Computed values

Compound, Space group, Case, Method, Remark, Energy of substitution [eV]
niobium molybdenum boride (NbMoB4), P6/mmm, "W-for-Nb substitution, 1 in every 4 substituted", rev-vdW-DF2, doubtful: it includes the strain energy of another functional's geometry, 1.89
PbSb2Te4, R-3m, "Cl-for-Te substitution (3-fold site), 1 in every 16 substituted", DFT (LDA), -, -0.38
MgSiO3, C2/m, "Al substituting for Mg, 1 in 6", DFT-PBE, -, 2.53
perovskite VRbF3, -, "W-for-vanadium substitution, 1 in every 8 substituted", DFT (r2SCAN), doubtful: it includes the strain energy of another functional's geometry, 7.27
CrSr2O4Cl, Pbcm, "Te-for-Cl substitution, 1 in every 4 substituted", DFT (r2SCAN), doubtful: it includes the strain energy of another functional's geometry, 3.39
ordered Mg0.4Zn0.6O, R3m, "Ga-for-Zn substitution (site 2 of 3), 1 in every 9 substituted", DFT-PBE, -, -0.01
BiSb3Te6, Cm, "As substituting for Te (site 4 of 6), 1 in 18", PBE+D3(BJ), -, 0.60
La2Pt3AuSi4, C2, "Ge substituting for Si (site 1 of 2), 1 in 12", r2SCAN+D3(BJ), doubtful: it includes the strain energy of another functional's geometry, 0.38
Ga2InAsSb2, P3m1, "Pb-for-Ga substitution (next to 3 As and 1 Sb), 1 in every 8 substituted", PET-MAD-S 1.6 (machine-learned potential), -, 0.82
PdNiSi, Cm, "As substituting for Si (next to 4 Ni and 5 Pd), 1 in 9", DFT (r2SCAN), doubtful: it includes the strain energy of another functional's geometry, 0.98
SnC, Fm-3m, "Ga substituting for Sn, 1 in 16", PBE+D3, doubtful: it includes the strain energy of another functional's geometry, -0.06
platinum nickel silicide (Pt4NiSi5), P3m1, "Pd-for-Pt substitution (site 2 of 4), 1 in every 12 substituted", PET-OMAD-S (machine-learned potential), -, 0.35
AlBN2, P3m1, "Zn-for-B substitution, (0001)-oriented, in-plane biaxial strain of -1%, 1 of 9 sites doped", PET-MAD-S 1.6 (machine-learned potential), -, 2.06
MoW2Ge2Si4, Cm, "Ga-for-Ge substitution (next to 1 Mo, 5 Si and 4 W), 1 in every 6 substituted", WC, doubtful: it includes the strain energy of another functional's geometry, -0.14
zirconium niobium carbide (ZrNbC2), R-3m, "W-for-Nb substitution, 1 in every 7 substituted", rSCAN, doubtful: it includes the strain energy of another functional's geometry, 1.41
IrCu2Al3, C2/m, "Cd substituting for Al (14-fold site), 1 in 12", DFT (LDA), doubtful: it includes the strain energy of another functional's geometry, 0.80
zincblende AlP, F-43m, "Hg-for-Al substitution, 1 in every 27 substituted", DFT (LDA), doubtful: it includes the strain energy of another functional's geometry, 2.40
Al3NP2, C222, "O-for-N substitution, 1 in every 4 substituted", DFT-PBE, doubtful: it includes the strain energy of another functional's geometry, -1.36
ordered Ga0.5Al0.5As, Pmn21, "Pb-for-Al substitution, 1 in every 8 substituted", PET-OMat-S (machine-learned potential), -, 1.75
MoSeTe, P-6m2, "Bi-for-Mo substitution (next to 6 Te), 1 in every 8 substituted", SevenNet-l3i5+D3(BJ) (machine-learned potential), -, 2.92
ordered Hf0.5Zr0.5O2, Pc, "F-for-O substitution (site 4 of 4), 1 in every 16 substituted", DFT-PBEsol, -, 1.30
AlNaSTe, Pmm2, "Sb-for-Te substitution, 1 in every 8 substituted", DFT (r2SCAN), -, 1.03
tantalum tungsten telluride (TaWTe4), P-6m2, "Sb-for-W substitution, 1 in every 4 substituted", rev-vdW-DF2, -, 2.29
scandium indium gallium nitride (ScInGaN3), P3m1, "Hg-for-Ga substitution, 1 in every 4 substituted", SevenNet-0 (machine-learned potential), -, 3.47